DFT results

Q: What does r2SCAN + transition-state theory give for hydrogen interstitial defect in a-In-Zn-O, In/Zn = 2/1 (168-atom model no. 2) (remark: a learned potential made the glass; the activation energy is too high, to judge by measurements)?
A: The log10 of the frequency factor D$_{0}$ for diffusion in cm²/s, charge +1, 100–400 °C is -0.9.

Task: estimate the HSE06 + transition-state theory with r2SCAN prefactors result for hydrogen interstitial defect in a-In-Ga-O, In/Ga = 3/1 (180-atom model no. 4) (remark: a learned potential made the glass; the activation energy is too high, to judge by measurements; corrected for the glass's own relaxation).
Answer: log10 of the frequency factor D$_{0}$ for diffusion in cm²/s, charge +1, 100–400 °C -2.0